Computed values

zinc selenide in F-43m, extrinsic (extra-plane) stacking fault on (111); r2SCAN meta-GGA; expansion normal to the fault plane 0.024 Å; electron potential-energy step across the fault, towards the cation face 0.012 eV
gallium phosphide in F-43m, (111) CTB, rotation twin, with 10×10²⁰ mobile holes per cubic centimetre; r2SCAN meta-GGA; expansion normal to the fault plane 0.02 Å
indium phosphide in F-43m, (111) CTB, rotational twin, 3% compressive strain normal to the plane, including the work against the corresponding constant stress; r2SCAN meta-GGA; expansion normal to the fault plane 0.012 Å; electron potential-energy step across the fault, towards the cation face 0.018 eV
SiC in F-43m, antiphase boundary on (110), after sliding sideways from the ideal structure; r2SCAN meta-GGA; expansion normal to the fault plane 0.09 Å